Calculated properties

(010)-oriented orthorhombic PdP2O6 surface (space group Pmna, orthorhombic), terminated by a half layer of Pd over 2 O by r2SCAN meta-GGA → surface energy γ̄ (mean of top and bottom surfaces) 0.56 J m-2, onset of empty surface states below the bulk CB edge 0.98 eV, average isotropic surface stress (positive = tensile) -0.1 N/m
(0001)-oriented rhombohedral CaAu3Al7 surface (space group R-3c, rhombohedral), terminated by a half layer of Ca over 3 Al by r2SCAN meta-GGA → shift of the outer Ca atoms toward the vacuum, relative to the slab midplane -0.13 Å
orthorhombic La2CuMnSe5 (space group Cmc21, orthorhombic), V_Se (q = 0), 4a site (0, 0.05, 0.64), Se-rich conditions by r2SCAN meta-GGA → defect formation enthalpy ΔHf 0.92 eV
(010)-oriented triclinic Sm(NH2SO3)3·2H2O surface (space group P-1, triclinic), terminated by 3 H over NH2O, from the bulk band edges by HSE06 hybrid DFT (remark: 4f levels left out) → E_vac − E_VBM 8.09 eV
(10-11)-oriented rhombohedral Hf2GaN surface (space group R-3m, rhombohedral), terminated by a half layer of Ga over Hf by r2SCAN meta-GGA → mean tensile surface stress (τ11 + τ22)/2 1.8 N/m
rhombohedral In3AlO6 (space group R-3, rhombohedral) by r2SCAN meta-GGA → formation energy per atom -2.19 eV atom⁻¹
cubic Y2O3 (space group Ia-3, cubic), Er_Y, Wyckoff 24d, x = 0.28, y = 0, z = 0.25, optimal growth conditions for forming this defect by r²SCAN with HSE06 band edges (remark: further charges may be stable) → formation energy (EF = Eg/2) 0.09 eV
(001)-oriented tetragonal CaMnSi surface (space group P4/nmm, tetragonal), terminated by Ca over Si, from the bulk band edges by r2SCAN meta-GGA → EA 2.16 eV
(10-1)-oriented triclinic Co2P3O10 surface (space group P-1, triclinic), terminated by O over O, P, O and Co by r²SCAN+U → on-site magnetic moment μ of the outermost Co atoms 2.74 μ_B
rutile GeO2, (Sb_Ge + Ga_Ge) complex by PBE0 → Eb (Ga_Ge (q = -1) + Sb_Ge (q = +1) -> (Ga_Ge–Sb_Ge) (q = 0), positive means attraction) 0.43 eV
cubic Na2PtH6 (space group Fm-3m, cubic), V_Na by r²SCAN with HSE06 band edges (remark: further charges may be stable) → (0/−) defect level above the top of the valence band 2.03 eV, (0/−) defect level below the bottom of the conduction band 2.58 eV
rhombohedral KScO2 (space group R-3m, rhombohedral), Mg_Sc by HSE06 hybrid DFT (remark: further charges may be stable) → (+/0) defect level above the top of the valence band 0.60 eV, (+/0) defect level below the bottom of the conduction band 4.77 eV, (0/−) defect level above the top of the valence band 0.66 eV, (0/−) defect level below the bottom of the conduction band 4.70 eV
monoclinic HfO2 (space group P21/c), Lu on Hf's site next to N on O's site by PBE0 (remark: the host may rearrange around Lu_Hf–N_O(+3)) → Eb (Lu_Hf (q = -1) + N_O (q = +4) -> (Lu_Hf–N_O) (q = +3), positive means attraction) 1.16 eV
(101)-oriented Ruddlesden–Popper Sr3Ti2O7 surface, terminated by a half layer of O over TiO, O and Sr, from the bulk band edges by HSE06 hybrid DFT → EA 2.55 eV
rhombohedral MgGa2S4 (space group R-3m, rhombohedral) by r²SCAN+rVV10 → formation energy per atom -1.08 eV atom⁻¹
(110)-oriented monoclinic Sr3CuIrO6 surface (space group C2/c, monoclinic), terminated by SrO over O, from the bulk band edges by r2SCAN meta-GGA → E_vac − E_VBM 3.37 eV